Compound; Space group; System; Method; Remark; Result
diamond cubic Si; -; Au(Si)-Na(i), global-minimum configuration found for each charge state; r²SCAN; -; "relaxation volume at charge -1, Fermi level at the top of the valence band 17.3 Å3; ΔV_rel (q = -1, EF = EC) 20.1 Å3; (dE_f/dε_∥)_min over orientations, (001) biaxial strain, tension positive, q = -1, EF = E_VBM -133 meV/%; (dE_f/dε_∥)_max over orientations, (001) biaxial strain, tension positive, q = -1, EF = E_VBM -130 meV/%; dE_f/dε for uniaxial stress ∥ [110] (ε > 0 in tension, q = -1, EF = E_VBM, min. over orientations) -94 meV/%; upper limit over orientations of the formation energy vs. tensile strain slope, uniaxial stress along [110], charge -1, Fermi energy at the valence band edge -31 meV/%"
H abstraction, Mo((CH3)3CN)2(N(CH3)2)2(ads) → Mo((CH3)3CN)2(CH3NCH2)(N(CH3)2)(ads) + H(ads), on Mo(110) with 14.3 Al atoms/nm² preadsorbed; -; surface cell area 1.75 nm²; r2SCAN+rVV10//rev-vdW-DF2; the same calculation in rev-vdW-DF2 missed its lab check on clean surfaces' barriers; "intrinsic activation energy of the surface step, from the adsorbed reactant 1.11 eV; transition-state level on the energy profile, with the gas-phase reactant as zero -1.45 eV; change in apparent activation energy relative to the clean surface, both measured from the gas phase 3.38 eV"
an O vacancy in amorphous In-Zn oxide (In:Zn = 1:3); -; 153-atom sample no. 1; HISS + transition-state theory with r2SCAN prefactors; "a learned potential made the glass; not checked against measurements; corrected for the glass's own relaxation"; "log10 of the defect diffusivity in cm²/s, charge +2, 100 °C -22.9; log10 of the defect diffusivity in cm²/s, charge +2, 200 °C -18.3; log10 of the defect diffusivity in cm²/s, charge +2, 300 °C -15.3; log10 of the defect diffusivity in cm²/s, charge +2, 400 °C -13.2"
zinc-blende GaAs; -; S(As)-V(As), spin state with total moment 0 μB for defect charge 0 and 1 μB for defect charge -1; r²SCAN; "the same atoms are lower as another defect; it has rearranged away from the named sites; one vibration describes it poorly; such values missed their lab check"; "ħΩ (charge 0, 0/-1 configuration coordinate) 10 meV; mean number of phonons emitted (Huang–Rhys factor) on relaxing in charge state -1 from the charge 0 geometry 82; ħΩ (charge -1, 0/-1 configuration coordinate) 9 meV"
ZnTe; #216; substitutional Cd on the Zn site at the Zn-core 30° Shockley partial, Burgers vector 1/6⟨112⟩, line along ⟨110⟩, glide plane (111), core structure: glide set, unreconstructed, one defect per 17.3 Å of line; HSE06 on r2SCAN geometries; not checked against measurements; "thermodynamically stable defect charge state at the core, midgap Fermi level 0.00 e; lowest-formation-energy charge state in the bulk crystal, EF at midgap 0.00 e"
O2 adsorbed on Ir(211) already carrying 9.1 O adatoms per square nanometre; -; surface cell area 1.09 nm²; optB88-vdW//rev-vdW-DF2; "the same calculation in rev-vdW-DF2 missed its lab check on clean surfaces; the layer rearranges into a higher form than its reference, and a lower one may exist; it may split as it lands; the layer has a lower arrangement that the search missed; the search may have missed a lower arrangement of the layer"; adsorption energy penalty vs. the clean surface (positive = weaker binding) 1.50 eV
amorphous multicomponent oxide with In, Ga and Zn cations in a mole ratio of 2:3:1; -; "Ga atom (bonded to 4 O; 3.99 Å from the defect) at an O vacancy holding one H (charge +1; as H on metal; the missing O was bonded to 1 In and 2 Ga; nearest metals Ga at 1.6 Å, In at 2.5 Å, Ga at 2.8 Å, Ga at 2.8 Å and In at 3.2 Å)"; LAK on r2SCAN geometries; "such values missed their lab check; a learned potential made the glass; includes a lasting rearrangement of the glass"; ⁷¹Ga quadrupolar coupling constant C_Q 8.5 MHz
hydroxylated (101) face of α-cristobalite SiO2 with 4.9 OH nm⁻² present as single silanols; -; band of the O-H stretch of hydrogen-bonded OH bonded to Si (one mode per cell) at the reacting site before the step O-HfCl3* + MeNH2 → O-HfCl2(NHMe)* + HCl (earlier: HfCl4 binds at O-H and loses Cl as HCl), cell area 1.6 nm²; r2SCAN+rVV10; "such values missed their lab check in r2SCAN+rVV10; rough for a hydrogen-bonded group"; ν_anh (Morse estimate) 3417 1/cm